- amorphous Al2O3 surface with an OH density of 7.2 nm⁻², reaction O-H* + InCp → O-In* + CpH (InCp = (cyclopentadienyl)indium), 10 Pa gas pressure, 1.11 nm² cell: transition-state theory on r2SCAN+rVV10 (remark: this method missed its lab check on sticking probabilities; one patch of a glass that a learned potential made; the slab has a lower form) base-10 logarithm of the reverse rate coefficient in s⁻¹ at 250 °C 6.4, log10 of the reaction probability at 250 °C -2.0
- clean (110) surface of tungsten, reaction [C5H7O2]* + MoOCl4 → Cl* + [C5H7O2]MoOCl3* at a full inhibitor layer of acetylacetone (enol) (bound by Hacac → C5H7O2* + ½ H2; 2.7 per nm²), 10 Pa gas pressure, 1.48 nm² cell: transition-state theory on optB88-vdW//r2SCAN+rVV10 (remark: not checked against measurements; each molecule is taken to wait as the bound ion; from a constrained structure, not a true saddle; other bonds change too; the top may be a constrained point on the way into the layer; with estimated vibrations) base-10 logarithm of the reverse rate coefficient in s⁻¹ at 400 °C 11.1